NbW$_{2}$MoS$_{8}$ (space group #25), neutral missing sulfur atom (VS) (next to 2 Mo and 1 W), calculated in a cell of 24 atoms / PBE+D3(BJ) / electronic DOS in a window of about ±0.4 eV centered on the Fermi energy 0.299 states/eV per atom
Hf2Ti3N5 (space group C2/m), O substituting for N (site 1 of 3), 1 in 15 / AM05 / electronic DOS in a window of about ±0.4 eV centered on the Fermi energy 0.384 states/eV per atom
B27 TiSi, neutral missing titanium atom (VTi), calculated in a cell of 32 atoms / PBEsol / electronic DOS in a window of about ±0.4 eV centered on the Fermi energy 0.500 states/eV per atom
Mo$_{3}$IrCuAl$_{3}$ (space group #156) / LDA / electronic DOS in a window of about ±0.4 eV centered on the Fermi energy 0.624 states/eV per atom
HfRh3 (space group Pm-3m), Zr substituting for Hf, 1 in 8 / PBEsol / electronic DOS in a window of about ±0.4 eV centered on the Fermi energy 0.885 states/eV per atom
Mg6AlSn (space group P-6m2) / revPBE+D3(BJ) / electronic DOS in a window of about ±0.4 eV centered on the Fermi energy 0.390 states/eV per atom
Sn$_{2}$Si$_{3}$Ge$_{5}$ (space group #8), antimony dopant on a tin site (SbSn) (site 2 of 2), on 1 of 6 sublattice sites / LDA / electronic DOS in a window of about ±0.4 eV centered on the Fermi energy 0.143 states/eV per atom
Zr$_{4}$C$_{3}$N (space group #221) / PBEsol (remark: doubtful) / electronic DOS in a window of about ±0.4 eV centered on the Fermi energy 0.205 states/eV per atom